| Formula | Symmetry | Case | Method | Result |
|---|---|---|---|---|
| epsilon-TiO | - | -0.75% biaxial strain in the (0001) plane | HSE06 hybrid DFT | calculated bandgap 0.00 eV |
| cubic Na3SbSe4 | I-43m | - | DFT (PBEsol) | calculated smallest valence-to-conduction band gap at the same k-point 0.869 eV |